Calculated properties

With PET-OMat-S (machine-learned potential), we obtain for Co₃TlN (#221) a bulk modulus K of 181 GPa.
Calculations on BiSbS₃ (#5) ((100) in-plane biaxial strain of +2.4%) with HSE06 yield a theoretical energy gap of 1.93 eV.
With PBE0, we obtain for Cu₂HgSiSe₄ (#82) a theoretical energy gap of 1.89 eV.
Calculations on ordered In₀.₇₅Ga₀.₂₅As (#38) with PET-OMat-S (machine-learned potential) yield a volume per atom of 28.2 Å^3/atom.
With PBEsol, we obtain for Mg₂ZnO₃ (#164) (-2.4% biaxial (0001) strain at constant perpendicular cell length) a static dielectric constant ε0 of 11.8.
With PBE, we obtain for RbI₃ (#139) (remark: doubtful: it relaxed to a cell whose proportions differ from the given one's by over 8%) a volume per atom of 49.7 Å^3/atom.
Calculations on SrHfMoO₆ (#216) with PET-MAD-S 1.6 (machine-learned potential) yield a bulk modulus K of 188 GPa.
With r2SCAN, we obtain for a sheet of TiSeTe (constrained to the HfSeTe lattice) an electron affinity (EA) of 5.02 eV.
With PBEsol, we obtain for ordered Ge₀.₂₅Si₀.₇₅ (#63) (+4.5% [001] uniaxial strain) an elastic strain energy of 18.23 meV atom⁻¹ and a uniaxial stress (tension positive) of 6.048 GPa.
With PET-OMat-S (machine-learned potential), we obtain for CuPt-ordered In₀.₅Ga₀.₅P (+0.5% [0001] uniaxial strain) a volume per atom of 23.7 Å^3/atom.
With PBE, we obtain for BaHfFe2Si2 (P4mm) a lowest optical-branch frequency at the BZ center (negative for an imaginary mode) of 78.98 1/cm.
Calculations on Ba₂LaTaO₆ (#148) with MACE-MPA-0+D3(BJ) (machine-learned potential) yield a volume per atom of 16.3 Å^3/atom.
Calculations on B6N5P (Cm) with GFN1-xTB (tight binding) yield a mean density of states in a window of roughly ±0.4 eV centred on EF of 0.158 states/eV per atom.
With r²SCAN+rVV10, we obtain for InS (P63/mmc) (started as wurtzite) a theoretical energy gap of 0.00 eV. In experiments on InS (orthorhombic, Pnnm), the band gap is 2.07 eV (4.2 K).
With HSE06@PBE, we obtain for Li₂SbOF₅ (#144) ((0001) in-plane biaxial strain of +1.6%) a theoretical energy gap of 4.51 eV.
Calculations on HfW₂VN₂ (#99) (pressurized to 2 GPa) with LDA yield a mean density of states in a window of roughly ±0.2 eV centred on EF of 0.424 states/eV per atom.